GaSe/Al$_{2}$Se$_{3}$ heterobilayer with polar α-In$_{2}$Se$_{3}$-type Al$_{2}$Se$_{3}$, 1×1 on 1×1 cells, the polar layer strained to fit, the polar layer's dipole towards GaSe, which lies on its fourfold side by HSE06 on r²SCAN+rVV10 geometries (remark: not checked against measurements) -> conduction band edge difference (GaSe minus polar layer) -0.579 eV, GaSe CBM referenced to the vacuum level on the polar-layer side -5.263 eV